trigonal La3Ir2PtSn3 [P31m], Bi on the Sn site (BiSn), 1-in-9 replacement
functional: PBEsol
density of states within about 0.4 eV of the Fermi level: 0.438 states/eV per atom

CaMgSb2, (100)-oriented slab, ~9 Å slab cut parallel to {100} of the tetragonal parent structure, with Cd occupying the outermost Mg sites
functional: HISS
theoretical smallest direct gap: 0.610 eV

tetragonal La2RuPt3As4 [P-4m2], neutral La vacancy (VLa), cell size N_atoms = 30
functional: HSE06
density of states within about 0.4 eV of the Fermi level: 0.375 states/eV per atom

monoclinic Ba3Au2Ge4 [C2/m], neutral Ge vacancy (VGe) (next to 2 Au and 1 Ge), cell size N_atoms = 27
functional: r²SCAN
mean outward shift of the defect site's first shell of neighbours: 0.248 Å
largest shift of a host atom: 0.375 Å

Y5ZrN6 [C2/m]
functional: PBEsol
lowest optical phonon at the zone centre (negative if imaginary): 148.4 cm⁻¹

MnRhP [Pnma], (010) surface, 5.4 Å film
functional: r²SCAN
remark: doubtful
work function: 4.53 eV

monoclinic W9TlSi17 [C2]
functional: HSE06
theoretical gap between filled and empty levels: 0.000 eV

monoclinic RbAgO2 (100) surface [C2/c], 9.8 Å thick film
functional: HISS
electron affinity: 4.28 eV